{"formula": "Cd2Al2Se3Te2", "sg": "P-3m1", "xc": "rVV10", "formation energy [eV/atom]": -0.53}
{"formula": "La2ScSn2", "sg": "Immm", "xc": "PET-OMAD-S (machine-learned potential)", "formation energy [eV/atom]": -0.69}
{"formula": "TiHfS4", "sg": "P-6m2", "xc": "MS-B86bl", "remark": "doubtful: it includes the strain energy of another functional's geometry", "formation energy [eV/atom]": -1.19}
{"formula": "Ni4ZnCuAl2", "sg": "Cmmm", "xc": "vdW-DF-cx", "remark": "doubtful: it includes the strain energy of another functional's geometry", "formation energy [eV/atom]": -0.46}
{"formula": "CuAuCdSiTe4", "sg": "I-4", "xc": "DFT-HSE06", "formation energy [eV/atom]": -0.26}
{"formula": "AuInSb", "sg": "P4/nmm", "xc": "MACE-MPA-0 (machine-learned potential)", "formation energy [eV/atom]": -0.11}
{"formula": "Fr2NaTl3Cl6", "sg": "Amm2", "xc": "DFT-PBEsol", "formation energy [eV/atom]": -1.37}
{"formula": "LaHf3", "sg": "Cmmm", "xc": "MACE-MPA-0 (machine-learned potential)", "formation energy [eV/atom]": 0.24}
{"formula": "Pb3SeTe2", "sg": "Immm", "xc": "PET-OMAD-S (machine-learned potential)", "formation energy [eV/atom]": -0.42}
{"formula": "CsLiTeBr5Cl", "sg": "P1", "xc": "DFT-r2SCAN", "formation energy [eV/atom]": -1.24}
{"formula": "TaRu2Al", "sg": "I-4m2", "xc": "MACE-MPA-0 (machine-learned potential)", "formation energy [eV/atom]": -0.35}
{"formula": "Cd3ZnO4", "sg": "R3m", "xc": "rMS-RPBEl", "remark": "doubtful: it includes the strain energy of another functional's geometry", "formation energy [eV/atom]": -0.88}